Formula  Case  Method  Remark  mag. moment on the H₂O (atomic spheres, 19.3 fs) [μB]  mag. moment on the H₂O (atomic spheres, 40.3 fs) [μB]  mag. moment on the H₂O (atomic spheres, 65.8 fs) [μB]  mag. moment on the H₂O (atomic spheres, 95.8 fs) [μB]
α-cristobalite SiO₂(101) with 4.9 nm⁻² of single (non-geminal) silanols and 0.6 nm⁻² of added HCl  recoil ejection of H2O from the surface, single-trajectory MD, 0.7042 eV outward-normal recoil of the intact H₂O, which has no covalent bonds to the surface and its O 0.34 Å below the highest atom, 1.63 nm² cell, 0 K  r2SCAN molecular dynamics  may be off, as the trajectory didn't conserve energy well  0.00  0.00  0.00  0.00